crystal; case; method; remark; result
NH₃-mediated Si–N bond cleavage in the Si(NH₂)₃-NH₂ cluster model of SiN_x in water; associative pathway, 3 additional explicit waters, etchant concentration 1 mol/L; ωB97M-V/SMD//B3LYP-D4; this method missed its lab check; "ΔE_elec of the reactant complex vs. separated reactants -42.4 kJ mol⁻¹; TS1 electronic energy relative to the free reactants (Si-N bond forms) -15.3 kJ mol⁻¹; ΔEel (separated reactants → INT1 adduct) -21.6 kJ mol⁻¹; ΔE(TS2, H transfer) relative to separated reactants 4.0 kJ mol⁻¹; electronic energy of the second intermediate (adduct) relative to the isolated reactants -11.7 kJ mol⁻¹; third-step (H transfer) transition-state electronic energy relative to the reactants at infinite separation -2.5 kJ mol⁻¹"
the aqueous cleavage of the Si-O bond of SiF3-OSi(OH)3 (a cluster model of SiO2) by water; 4 further explicit waters, in pure water, associative path; ωB97M-V/SMD//B3LYP-D4; this method missed its lab check; "ΔE_elec of the reactant complex vs. separated reactants -53.3 kJ mol⁻¹; ΔEel (separated reactants → INT1 adduct) -71.9 kJ mol⁻¹; ΔE(TS2, H transfer) relative to separated reactants -66.6 kJ mol⁻¹; electronic energy of the second intermediate (adduct) relative to the isolated reactants -77.1 kJ mol⁻¹; third-step (H transfer) transition-state electronic energy relative to the reactants at infinite separation -40.0 kJ mol⁻¹; ΔE(IM3, adduct) relative to separated reactants -49.0 kJ mol⁻¹"
hydrolysis of the Ge-H bond of GeH₂(GeH₃)-H (a cluster model of germanium) by water assisted by H₃PO₄ in aqueous solution; explicit solvation by 3 extra waters, 1 molar etchant, direct channel, not via an adduct; ωB97M-V/SMD//B3LYP-D4; this method missed its lab check; "ΔE_elec of the reactant complex vs. separated reactants -24.0 kJ mol⁻¹; ΔE_elec of the TS relative to the reactant asymptote, Ge-O forms, Ge-H breaks, 2 H transfers 107.6 kJ mol⁻¹; ΔEel(separated reactants → product complex) -1.0 kJ mol⁻¹"
the aqueous cleavage of the Si-O bond of Si(OH)3-OSi(CH3)3 (a cluster model of a silylated oxide or low-k film) by H3PO4; 3 further explicit waters, etchant at 1 mol/L, associative path; ωB97M-V/SMD//B3LYP-D4; this method missed its lab check; "ΔE_elec of the reactant complex vs. separated reactants -58.4 kJ mol⁻¹; TS1 electronic energy relative to the free reactants (Si-O bond forms) -16.8 kJ mol⁻¹; ΔEel (separated reactants → INT1 adduct) -15.8 kJ mol⁻¹; ΔE(TS2, H transfer) relative to separated reactants -4.6 kJ mol⁻¹; electronic energy of the second intermediate (adduct) relative to the isolated reactants -31.9 kJ mol⁻¹; third-step (H transfer) transition-state electronic energy relative to the reactants at infinite separation 5.0 kJ mol⁻¹"
the aqueous cleavage of the Ge-H bond of Ge(SiH3)3-H (a cluster model of SiGe) by HF2⁻ with NH4⁺; 3 further explicit waters, etchant at 1 mol/L, its parts already together, direct path with no adduct; ωB97M-V/SMD//B3LYP-D4; this method missed its lab check; "ΔE_elec of the reactant complex vs. separated reactants -28.9 kJ mol⁻¹; electronic energy of the transition state relative to the separated reactants (2 Ge-F bonds form, Ge-H breaks and H transfer) 86.6 kJ/mol; ΔEel(separated reactants → product complex) -15.9 kJ mol⁻¹"
HF-induced Si–C bond scission in Si(OH)₃–CH₃ (low-k OSG cluster model) in water; associative pathway, 2 additional explicit waters, etchant concentration 1 mol/L; ωB97M-V/SMD//B3LYP-D4; this method missed its lab check; "ΔE_elec of the reactant complex vs. separated reactants -36.0 kJ mol⁻¹; electronic energy of TS1 (Si–F bond formation and 2 H transfers) relative to the separated reactants 15.0 kJ mol⁻¹; electronic energy ΔE of the addition intermediate referenced to the free reactants 4.3 kJ mol⁻¹; E_elec(TS2, Si–C breaking and H transfer) − E_elec(separated reactants) 106.6 kJ mol⁻¹; ΔEel(separated reactants → product complex) -141.7 kJ mol⁻¹"
Ge-H bond breaking of Ge(SiH₃)₃-H, modeling SiGe, by water with the help of NH₃ in aqueous medium; explicit solvation by 3 extra waters, 1 molar etchant, direct channel, not via an adduct; ωB97M-V/SMD//B3LYP-D4; this method missed its lab check; "ΔE_elec of the reactant complex vs. separated reactants -26.5 kJ mol⁻¹; electronic energy of the transition state relative to the separated reactants (Ge-O forms, Ge-H breaks and H transfer) 103.1 kJ/mol; ΔEel(separated reactants → product complex) 6.3 kJ mol⁻¹"
the aqueous oxidation of the Si-Si bond of SiH(SiH3)2-SiH3 (a cluster model of silicon) by HO2⁻; 2 further explicit waters, etchant at 1 mol/L, multistep oxidation; ωB97M-V/SMD//B3LYP-D4; this method missed its lab check; "ΔE_elec of the reactant complex vs. separated reactants -31.1 kJ mol⁻¹; TS1 electronic energy relative to the free reactants (Si-O bond forms) -28.5 kJ mol⁻¹; electronic energy of the intact-bond intermediate relative to the reactant asymptote -47.8 kJ mol⁻¹; Eel(TS2) − Eel(separated reactants) for Si-O bond formation, Si-Si and O-O bond cleavage and H transfer -4.9 kJ mol⁻¹; ΔEel(separated reactants → product complex) -538.3 kJ mol⁻¹"
aqueous cleavage of the Si-As bond of SiH2(OH)-AsH2 (a cluster model of arsenic-doped silicon) by HF with H3O⁺; with 3 extra water molecules treated explicitly, 1 mol L⁻¹ preassembled etchant, via an associative pathway; ωB97M-V/SMD//B3LYP-D4; this method missed its lab check; "ΔE_elec of the reactant complex vs. separated reactants -31.7 kJ mol⁻¹; electronic energy of TS1 (Si–F bond formation and 3 H transfers) relative to the separated reactants -6.7 kJ mol⁻¹; ΔEel (separated reactants → INT1 adduct) -55.4 kJ mol⁻¹; ΔE(TS2, H transfer) relative to separated reactants -4.4 kJ mol⁻¹; electronic energy of the second intermediate (adduct) relative to the isolated reactants -44.1 kJ mol⁻¹; third-step (H transfer) transition-state electronic energy relative to the reactants at infinite separation -28.9 kJ mol⁻¹"
aqueous-phase oxidation of the Ge-Ge bond of Ge(GeH₃)₃-GeH₃ (Ge cluster model) by PAA + HF; 3 extra explicit H2O, preassociated etchant at 1 mol/L, concerted oxidation; ωB97M-V/SMD//B3LYP-D4; this method missed its lab check; "ΔE_elec of the reactant complex vs. separated reactants -38.4 kJ mol⁻¹; ΔEel(separated reactants → product complex) -385.1 kJ mol⁻¹"
aqueous Si(NHSiH₃)(OSiH₃)(OH)-OSiH₃ + HF reaction (Si–O cleavage, silicon oxynitride cluster model); associative pathway, 3 additional explicit waters, etchant concentration 1 mol/L; ωB97M-V/SMD//B3LYP-D4; this method missed its lab check; ΔE_elec of the reactant complex vs. separated reactants -33.0 kJ mol⁻¹
aqueous Al–N oxidation reaction between H₂O₂ and the AlCl₂(H₂O)–NH₂ molecular cluster model of AlN; 3 extra explicit H2O, [etchant] = 1 M, multistep oxidation pathway; ωB97M-V/SMD//B3LYP-D4; "this method missed its lab check; includes the metal's uptake of water; the metal may hold too few waters"; "ΔE_elec of the reactant complex vs. separated reactants -73.3 kJ mol⁻¹; electronic energy ΔE of transition state 1 (hydrogen transfer and Al–O bond formation) referenced to the free reactants -6.0 kJ mol⁻¹; relative electronic energy of the intermediate with the bond uncleaved and a new ligand other than water at the metal center (separated reactants = 0) -67.3 kJ mol⁻¹; ΔEel(separated reactants → product complex) -156.4 kJ mol⁻¹"
the aqueous cleavage of the Mo-O bond of MoO2(OH)-OMoO2OH (a cluster model of MoO3) by HF with H3O⁺; 3 further explicit waters, etchant at 1 mol/L, its parts already together, a path on which the metal first binds the new group; ωB97M-V/SMD//B3LYP-D4; "this method missed its lab check; includes the metal's uptake of water; the metal may hold too few waters; forms with a further bridge, which can be much lower, were left out"; "ΔE_elec of the reactant complex vs. separated reactants -68.5 kJ mol⁻¹; TS1 electronic energy relative to the free reactants (Mo-F bond forms) -65.2 kJ mol⁻¹; electronic energy of the first intermediate (bond intact, new non-water ligand on the metal) relative to the separated reactants -115.3 kJ mol⁻¹; electronic energy change from separated reactants to the second intermediate, in which the metal has gained a ligand other than water and the bond is still intact -96.6 kJ mol⁻¹; ΔEel(separated reactants → product complex) -88.0 kJ mol⁻¹"
the aqueous cleavage of the Si-O bond of Si(OSiH3)2(OCH3)-OSiH3 (a cluster model of SiO2) by H3PO4; 3 further explicit waters, etchant at 1 mol/L, associative path; ωB97M-V/SMD//B3LYP-D4; this method missed its lab check; "ΔE_elec of the reactant complex vs. separated reactants -46.8 kJ mol⁻¹; TS1 electronic energy relative to the free reactants (Si-O bond forms) -23.2 kJ mol⁻¹; ΔEel (separated reactants → INT1 adduct) -26.8 kJ mol⁻¹; ΔE(TS2, H transfer) relative to separated reactants 6.2 kJ mol⁻¹; electronic energy of the second intermediate (adduct) relative to the isolated reactants -4.6 kJ mol⁻¹; ΔE(IM3, adduct) relative to separated reactants -8.5 kJ mol⁻¹"
F⁻-assisted Si–O hydrolysis step in the aqueous etching of SiO₂ (modeled by the Si(OSiH₃)₃-OH cluster); associative pathway, 3 additional explicit waters, etchant concentration 1 mol/L; ωB97M-V/SMD//B3LYP-D4; this method missed its lab check; "ΔE_elec of the reactant complex vs. separated reactants -54.2 kJ mol⁻¹; electronic energy of TS1 (Si–O bond formation and 2 H transfers) relative to the separated reactants -3.5 kJ mol⁻¹; ΔEel (separated reactants → INT1 adduct) -18.5 kJ mol⁻¹; TS2 electronic energy (2 × H transfer, vs. free reactants) -2.4 kJ mol⁻¹; electronic energy of the second intermediate (adduct) relative to the isolated reactants -29.5 kJ mol⁻¹; electronic energy of the third transition state (Si–O bond breaking) with respect to the separated reactants -25.0 kJ mol⁻¹"
aqueous Ge–Si oxidation reaction between H₂O₂ and the Ge(SiH₃)(OH)F–SiH₃ molecular cluster model of SiGe; 3 extra explicit H2O, [etchant] = 1 M, multistep oxidation pathway; ωB97M-V/SMD//B3LYP-D4; this method missed its lab check; "ΔE_elec of the reactant complex vs. separated reactants -37.0 kJ mol⁻¹; electronic energy of the first intermediate relative to the separated reactants (with the bond whole) 10.6 kJ/mol; electronic energy of TS2 (Ge–Si bond cleavage and 2 H transfers) relative to separated reactants 18.2 kJ mol⁻¹; electronic energy of the second intermediate relative to the separated reactants (with the bond broken and nothing in its place) -37.3 kJ/mol; electronic energy of the third transition state relative to the separated reactants (Ge-O forms, O-O breaks and 3 H transfers) 18.7 kJ/mol; ΔEel(separated reactants → product complex) -494.3 kJ mol⁻¹"